{"formula": "Si0.5Ge0.5(100)-(2×1), with one H on each dimer atom, then modified (H replaced by F: 4.9 per nm²)", "case": "recoil ejection of SiF2 from the surface, kick along the outward normal to the group SiF2 as a whole, which has 2 Si-Si bonds to the surface and whose Si lies 3.01 Å below the highest atom, 1.22 nm² cell at 0 K, one trajectory after a recoil of 5.502 eV", "xc": "r²SCAN molecular dynamics", "backward pull on the SiF2 unit 488.8 fs into the trajectory [eV/Å]": -0.08, "backward pull on the SiF2 unit 572.8 fs into the trajectory [eV/Å]": -0.02, "backward pull on the SiF2 unit 652.3 fs into the trajectory [eV/Å]": 0.07}